We ran DFT (r2SCAN) on WMoC (Pca2$_1$) (under uniaxial strain of -1.6% in the [001] direction) and found that its N(E) within ~0.4 eV of E$_F$ is 0.511 states/eV per atom, its ΔE vs. the undeformed cell is 4.169 meV/atom and its uniaxial stress (+ tensile, − compressive) is -6.537 GPa. When ordered MoTe$_{1.75}$Se$_{0.25}$ (Cm) (biaxial ε$_∥$ = -1.2%, (100) plane) is calculated with DFT (LDA), the computed VBM–CBM gap is 0.76 eV. When ordered Cd$_{0.875}$Hg$_{0.125}$S$_{0.875}$Se$_{0.125}$ (R3m) is calculated with hybrid DFT (HSE06), the computed VBM–CBM gap is 1.11 eV. When Ca3CoO (Pm-3m) is calculated with DFT (LDA) (remark: doubtful), the magnetic moment is 0.14 μB/atom.